Simulation summary

- otherwise clean GaN(10-10) at ε∥ = +3.0%, reaction CH3* + H* → CH4(g) (recombinative desorption) at two bonded surface atoms (Ga-CH3 and N-H), surface cell area 1.40 nm²: HSE06-D3(BJ)//r²SCAN+rVV10 (remark: r2SCAN+rVV10 missed its lab check on barriers) activation barrier 2.40 eV, reverse barrier from the adsorbed products 0.99 eV
- amorphous In-Ga-Zn oxide (In:Ga:Zn = 1:1:2), O atom (bonded to 2 Ga and 2 Zn; 3.61 Å from the defect) at an O vacancy holding two H (charge +2; as one H on metal and a hydroxyl; the missing O was bonded to 1 In and 3 Zn; nearest metals Zn at 2.0 Å, Zn at 2.0 Å, In at 2.1 Å, Zn at 2.4 Å and Zn at 3.6 Å): r2SCAN meta-GGA (remark: such values missed their lab check; a learned potential made the glass) ¹⁷O quadrupole coupling constant (C_Q) 2.04 MHz, ηQ 0.70
- amorphous In-Ga-Zn oxide (In:Ga:Zn = 3:1:2), Zn atom (bonded to 4 O at 1.96 to 2.08 Å), defect-free, quenched sample 1: r2SCAN meta-GGA (remark: such values missed their lab check; a learned potential made the glass) ⁶⁷Zn NQCC (C_Q) 19.0 MHz, ηQ 0.54
- Si(001)-(2×1):H surface with SB steps of the nonrebonded type, bare only at the reaction site, reaction GeH3* + H* → GeH2* + H2(g) (elimination from an adsorbed fragment; the group's H leaves with the other site's H) at two neighbouring atoms of a step's edge (Si-GeH3 and Si-H), surface cell area 4.73 nm²: r²SCAN+rVV10 (remark: not checked against measurements) E_rxn to the isolated products, best site sampled 1.01 eV
- Al2O3 on cation-terminated In0.5Ga0.5As(001), O atom (bonded to 4 Al at 1.80 to 2.08 Å; 4.2 Å from the defect's centre; 4.2 Å into the amorphous Al2O3 from the interface) at an O vacancy (charge +2; 3.3 Å into the amorphous Al2O3 from the interface) in a stack: PBEsol ΔSCF on HSE06 geometries (remark: atoms' shifts narrowly missed their lab check; one small model of the interface; the alloy is an ordered stand-in) ΔBE (O 1s, same atom, with defect minus without) 1.41 eV, O 1s ΔBE, initial-state part (with defect minus without, same atom) 1.56 eV, final-state (screening) contribution to the O 1s binding energy shift relative to the same atom in the defect-free structure -0.15 eV
- gas-phase reaction BMe2(nPr) → BHMe2 + propene: ωB97M-V//PBE0-D3(BJ) (remark: not checked against measurements) enthalpy of reaction at 298 K 127.0 kJ mol⁻¹, ΔrG (298 K, 1 bar) 78 kJ mol⁻¹, ΔrG (500 K, 1 bar) 43 kJ mol⁻¹, ΔrG (700 K, 1 bar) 8 kJ mol⁻¹
- amorphous InGaZnO4 of low density (5.53 g/cm³), In atom (bonded to 6 O; to 5 O without the defect; 3.63 Å from the defect) at an O vacancy (charge 0; the missing O was bonded to 1 In, 2 Ga and 1 Zn; nearest metals Ga at 1.7 Å, Zn at 1.8 Å, In at 2.4 Å, Ga at 2.5 Å and Ga at 3.4 Å): LAK on r²SCAN geometries (remark: such values missed their lab check, which had only other elements; a learned potential made the glass) C_Q(¹¹⁵In) 190 MHz
- C interstitial impurity inside a free-standing trigonal-prismatic (2H) MoSe2 monolayer: dielectric-dependent range-separated hybrid r²SCAN (remark: the defect holds the carrier little better than the perfect sheet does; the same atoms are lower as another defect; such values missed their lab check) acceptor level (0/-1) above Ev 2.44 eV, acceptor level (0/-1) below Ec -0.01 eV, vacuum-referenced (0/-1) charge transition level -3.54 eV
- zinc blende InAs in F-43m, H-for-As substitution, charge state +2, off-site H (interstitial–vacancy-like), free-carrier scattering neglected, defect concentration 1×10²⁰ cm⁻³: PBEsol (partly with r²SCAN force constants) + T-matrix and Boltzmann transport (remark: the same calculation in r2SCAN missed its lab check on dopants that give free carriers; the defect's scattering is probably a little low; the host's gap nearly or wholly closes in this functional) lattice thermal conductivity at 300 K with defect scattering from force-constant changes only 7.09 W/m·K
- amorphous InGaO_x (In/Ga = 3/1), O atom (bonded to 3 In; 2.93 Å from the defect) at an O vacancy holding one H (charge +1; as H on metal; the missing O was bonded to 4 In; nearest metals In at 2.0 Å, In at 2.4 Å, In at 2.5 Å, In at 2.6 Å and In at 3.2 Å): LAK on r²SCAN geometries (remark: such values missed their lab check; a learned potential made the glass) ¹⁷O quadrupole coupling constant (C_Q) 4.99 MHz
- antimony incorporated at one Si lattice site 3.2 Å beneath the Mo3Si(110) surface (Si-terminated): RPBE on rescaled rev-vdW-DF2 geometries (remark: the same calculation in rev-vdW-DF2 missed its lab check on pure metals) substitution energy of Sb for Si (Sb referenced to gas-phase SbH3 minus 3/2 H2, Si to solid Si) 0.89 eV
- surface reaction CCHCHC(CH)CHC* + O* ⟶ CCHCHC(C)CHC* + OH* on the Ru(0001) slab: harmonic transition-state theory on r²SCAN+rVV10//rev-vdW-DF2 (remark: the same calculation in rev-vdW-DF2 missed its lab check on barriers) 200 °C forward rate constant per site at unit coverages, log10(k/s⁻¹) -3.2, 300 °C forward rate constant per site at unit coverages, log10(k/s⁻¹) -0.3, 400 °C forward rate constant per site at unit coverages, log10(k/s⁻¹) 1.8, log10 of the reverse rate constant in s⁻¹ at 300 °C, per site at unit coverages 4.1
- the aqueous cleavage of the Si-O bond of Si(NH2)2(OH)-OSiH3 (a cluster model of silicon oxynitride) by acid hydrolysis with H3O⁺, 3 further explicit waters, etchant at 1 mol/L, associative path: LC-ωPBE-D3(BJ)/SMD//B3LYP-D4 (remark: this method missed its lab check) Gibbs free energy of the reactant complex relative to the separated reactants at 25 °C -14.1 kJ mol⁻¹, relative Gibbs energy of TS1 (Si-O formation, 25 °C, separated reactants taken as zero) 6.3 kJ mol⁻¹, relative free energy ΔG of the adduct IM1 at 25 °C (separated reactants taken as zero) -14.2 kJ mol⁻¹, Gibbs free energy change from the separated reactants to the second intermediate, an adduct, at 25 °C -1.8 kJ mol⁻¹, ΔG(TS3, 2 H transfers) vs. separated reactants at 25 °C -3.0 kJ mol⁻¹, G(INT3, adduct) − G(separated reactants) at 25 °C -71.9 kJ mol⁻¹
- aluminum-doped P6₃mc ZnO with 1.39% substitution on the zinc sublattice (5.9×10²⁰ dopant atoms/cm³), neutral dopants in a periodic supercell, undoped r2SCAN lattice parameters, without SOC: r2SCAN meta-GGA (remark: not checked against measurements) rigid-band Fermi level above the CBM of the pristine host at the same electron density 0.869 eV, rigid-band DOS at EF of the host at the same n-type carrier concentration 1.4e+21 per eV per cm³
- aqueous half-reaction [Pd(OH)4(H2O)2] + 2 H⁺ + 2 e⁻ ⇌ [Pd(OH)2(H2O)2] + 2 H2O: r²SCAN-D4/SMD//B3LYP-D4 with 12 explicit outer waters (remark: the method's mean absolute error on like measurements is 0.30 V) standard reduction potential vs. SHE 1.08 V
- amorphous Ga-Zn oxide (Ga:Zn = 5:1), O atom (bonded to 3 Ga at 1.83 to 1.92 Å), defect-free, quenched sample 2: LAK on r²SCAN geometries (remark: such values missed their lab check; a learned potential made the glass) ¹⁷O quadrupole coupling constant (C_Q) 5.69 MHz